DFT results

| Formula | Symmetry | System | experiment | Method | Remark | Result |
|---|---|---|---|---|---|---|
| BaCuF4 | P4/mbm | - | - | WC | doubtful: it includes the strain energy of another functional's geometry | formation energy -2.65 eV/atom |
| Zr$_{2}$HgN (zirconium mercury nitride) | #63 | - | - | PBEsol | - | formation energy -1.19 eV/atom |
| Al-Co-Rh-Ni compound AlCoRhNi | #47 | - | - | r²SCAN | - | density of states within about 0.2 eV of the Fermi level 0.632 states/eV per atom; mean Fermi velocity 3.629 10⁵ m/s; spin polarisation near the Fermi level -58.46 %; largest spin moment on one atom 2.006 μB |
| ordered Hf$_{0.5}$Ti$_{0.5}$Al$_{3}$ | #187 | - | - | PET-OMat-S (machine-learned potential) | - | shear modulus (Hill average) 56.57 GPa; Young's modulus (Hill average) 142.7 GPa; elastic constant C11 189.2 GPa; elastic constant C12 63.58 GPa; elastic constant C13 66.55 GPa; elastic constant C33 134.5 GPa |
| triclinic PbAg₂SiS₃Se | P1, No. 1 | - | - | r²SCAN | - | density 5.595 g/cm³; mean distance to the nearest neighbour 2.334 Å; lattice constant a 6.151 Å; lattice constant b 6.207 Å; lattice constant c 6.361 Å; mean distance from the Pb site to its 8 nearest neighbours 3.289 Å |
| Zr$_{2}$CuAs$_{4}$ (zirconium copper arsenide) | #115 | biaxially strained by +0.75% in the (001) plane | - | r²SCAN | - | lattice constant a 3.794 Å; lattice constant c 9.057 Å; density 6.952 g/cm³; mean distance to the nearest neighbour 2.602 Å; shortest distance from Cu to its first shell of neighbours 2.387 Å; longest distance from Cu to its first shell of neighbours 2.387 Å |
| NbZrCN | #123 | - | - | RPA@r2SCAN | doubtful: it includes the strain energy of another functional's geometry | formation energy -1.20 eV/atom |
| Ir2CuMg | Cmm2 | - | - | vdW-DF-cx | - | calculated band gap 0.00 eV |
| Cs3KAg2Sb2 | Pm | - | - | r²SCAN | - | formation energy -0.50 eV/atom |
| CaAgCuSi$_{2}$ (calcium silver copper silicide) | #119 | under 6 GPa pressure | - | HISS | - | density of states within about 0.2 eV of the Fermi level 0.229 states/eV per atom |
| Al$_{2}$S$_{2}$Se | #71 | - | - | HSE06 | - | calculated band gap 1.73 eV |
| Ca-La-Pd-Au compound CaLaPdAu | #216 | - | - | HSE06 | - | formation energy -0.81 eV/atom |
| Rb2YScSe4 | P2/m | - | - | SevenNet-0 (machine-learned potential) | - | formation energy -1.68 eV/atom |
| La-Ce-Ir-Ga compound LaCeIr$_{2}$Ga$_{6}$ | #38 | (001) biaxial strain, ε$_{∥}$ = +2%, ε$_{⊥}$ = 0 | - | PBEsol+SOC | - | density of states within about 0.2 eV of the Fermi level 1.374 states/eV per atom |
| InGaZnO4 | R3m | at 5 GPa | - | r²SCAN | - | change in volume -2.578 % |
| rock-salt SrO | Fm-3m | - | Poisson's ratio 0.21 (cubic, 293 K, polycrystal average from single-crystal data), longitudinal speed of sound 5.674 km/s (300 K, Hill average of single-crystal elastic constants), transverse speed of sound 3.49 km/s (240 K, Hill average of single-crystal elastic constants), Debye temperature 437.8 K (rock salt, 298 K, from elastic constants, Hill average of single-crystal elastic constants, ultrasonic pulse) | LDA | - | Poisson's ratio (Hill average) 0.244; longitudinal speed of sound in a polycrystal 6.018 km/s; transverse speed of sound in a polycrystal 3.502 km/s; elastic Debye temperature 455.4 K |